r²SCAN predicts that the (01-16) surface of Sc7B8O3 (P-3m1) has a work function φ of 3.16 eV. r²SCAN predicts that the (010) surface of Cu₂Ag₂BaTlSe₄ (Cmm2, no. 35) has a work function φ of 2.97 eV. r²SCAN gives the (10-12) surface of Nb₂Zr₃Ge₃ (P6₃/mcm, no. 193) a work function φ of 3.96 eV. r²SCAN predicts that the (210) surface of BaCu2Zn9 (I41/amd) has a work function φ of 3.46 eV. r²SCAN gives the (11-1) surface of V₂IrO₆ (P2₁/c, no. 14) a work function φ of 5.71 eV. r²SCAN predicts that the (110) surface of In₃AuPd₂Ti₃Li₂ (Imm2, no. 44) has a work function φ of 3.34 eV. r2SCAN+rVV10 predicts that the (0001) surface of Ca₂Na₂N (P-3m1, no. 164) has a work function φ of 2.86 eV. r²SCAN predicts that the (110) surface of MoTi₂Si (Ama2, no. 40) has a work function φ of 3.77 eV.